First-principles data

| crystal | case | method | remark | log10 of the W(110)/SiO2 uptake rate ratio at 150 °C | log10 of the W(110)/SiO2 uptake rate ratio at 250 °C | log10 of the W(110)/SiO2 uptake rate ratio at 350 °C |
|---|---|---|---|---|---|---|
| bare W(110) vs. a-SiO2 (4.1 OH/nm²) | initial uptake of (cyclopentadienyl)tris(dimethylamido)hafnium after the inhibitor butyl(dimethylamino)dimethylsilane (100 Pa; a layer with a one-molecule gap in each cell wherever it stays), partial pressure of the precursor: 10 Pa | transition-state theory on optB88-vdW//r2SCAN+rVV10 (no better than guessing on published processes) | r2SCAN+rVV10 missed its lab check on sticking probabilities; first steps on ideal surfaces, not a film's selectivity; one patch of a glass that a learned potential made; the slab has a lower form; this approach missed its lab check on selectivity; uptake on SiO2 may be too high; uptake on W(110) is rough | -0.5 | -2.3 | -3.7 |